DFT results

Formula  Symmetry  System  Functional  Remark  Result
Au2Sc3Mg  P4/mmm, No. 123  (101) facet, film thickness 13.0 Å  DFT (r2SCAN)  -  DOS near EF (about ±0.2 eV) 0.879 states/eV per atom
CdSr2Sb2  Cmc21, No. 36  -  DFT (r2SCAN)  -  mean atomic volume 34.1 Å3/atom
CuScOS  R-3m, No. 166  (11-20) facet, film thickness 7.2 Å  MACE-MPA-0+D3(BJ) (machine-learned potential)  -  surface energy σ 1.21 J m⁻²
GaCu2AuTe4  I-42m, No. 121  Zn on the Ga site, 1 out of 4  DFT-PBEsol  -  DOS near EF (about ±0.4 eV) 0.538 states/eV per atom
CuUAs2  P4/nmm, No. 129  Ag on the Cu site, 1 out of 8  DFT (r2SCAN)  -  DOS near EF (about ±0.4 eV) 0.603 states/eV per atom; near-EF spin polarization 76.16 %; total spin moment ms of the cell 19.67 Bohr magnetons; max. atomic spin moment ms 2.370 Bohr magnetons
RhRb3H6  Fm-3m, No. 225  (110) facet, film thickness 12.2 Å  r2SCAN+rVV10  doubtful: it includes the strain energy of another functional's geometry  surface energy σ 0.45 J m⁻²
Ag2Mg4Sr  P42/mnm, No. 136  (001) facet, film thickness 6.8 Å  HSE12s  -  work function φ 3.31 eV
PbSi2C3  P3m1, No. 156  -  DFT (r2SCAN)  -  unit-cell edge length a 3.286 Å; lattice parameter c 16.41 Å
K2AcLaS4  P2/m  Ba substituting for La, 1 in 4  r2SCAN+rVV10  doubtful: the moment doesn't fit the electron count, so bands are partly filled on this k-mesh  theoretical widest band gap in the vicinity of the Fermi level 3.105 eV; theoretical energy gap between occupied and unoccupied states 0.000 eV
Ga2CuBa8  C2/m, No. 12  -  r2SCAN+D4  doubtful: it includes the strain energy of another functional's geometry  E_f -0.12 eV atom⁻¹
Ce2In  P63/mmc  (11-20) surface, 5.4 Å film  SevenNet-l3i5 (machine-learned potential)  -  surface energy σ 0.32 J m⁻²
PdAu6In2  C2/m  (001) surface, 8.0 Å film  DFT-PBEsol  -  work function φ 5.04 eV